Crystal; Space group; Case; Method; Remark; Highest phonon wavenumber at q = 0 (without LO–TO splitting) [1/cm]
GaAl6BN8; P-4m2; -1% biaxial strain in the (001) plane; DFT (PBEsol); without LO-TO splitting; 825
Hf3Te2; I4/mmm; -; rVV10; without LO-TO splitting; 163